DFT results

Q: What does r2SCAN give for a Ga atom (bonded to 4 O; 3.67 Å from the defect) at interstitial H (charge -1; as H on metal; nearest metals Zn at 1.8 Å, In at 1.8 Å, Ga at 2.5 Å, Ga at 3.1 Å and In at 3.2 Å) in a-InGaZnO (In:Ga:Zn = 2:2:1) (remark: such values missed their lab check; a learned potential made the glass; usually not the lowest form at this charge)?
A: The quadrupole coupling C_Q of ⁷¹Ga is 13.6 MHz and the field-gradient asymmetry η is 0.86.

Q: What does HSE06 on r²SCAN geometries give for a Ga atom (bonded to 5 O; 2.33 Å from the defect) at interstitial H (charge +1; as a hydroxyl; nearest metals Ga at 2.3 Å, Zn at 2.4 Å, Ga at 2.8 Å, In at 3.1 Å and Zn at 3.2 Å) in a-InGaZnO (In:Ga:Zn = 4:2:3) (remark: such values missed their lab check; a learned potential made the glass)?
A: The quadrupole coupling C_Q of ⁷¹Ga is -14.7 MHz.

Q: What does r2SCAN give for a Ga atom (bonded to 5 O; 3.26 Å from the defect) at an O vacancy holding two H (charge 0; as two H on metals; the missing O was bonded to 2 In, 1 Ga and 1 Zn; nearest metals Ga at 1.7 Å, Zn at 2.0 Å, In at 2.2 Å, In at 2.6 Å and Zn at 3.3 Å) in amorphous InGaZnO4 (cooled at 3 K/ps) (remark: such values missed their lab check; a learned potential made the glass)?
A: The quadrupole coupling C_Q of ⁷¹Ga is 15.6 MHz and the field-gradient asymmetry η is 0.56.

Q: What does LAK on r²SCAN geometries give for a Ga atom (bonded to 4 O; 3.41 Å from the defect) at an O vacancy holding two H (charge 0; as two H on metals; the missing O was bonded to 3 Ga; nearest metals Ga at 1.8 Å, Ga at 2.0 Å, Ga at 2.4 Å, Ga at 2.8 Å and Zn at 3.2 Å) in a-InGaZnO (In:Ga:Zn = 1:4:1) (remark: such values missed their lab check; a learned potential made the glass)?
A: The quadrupole coupling C_Q of ⁷¹Ga is -10.2 MHz.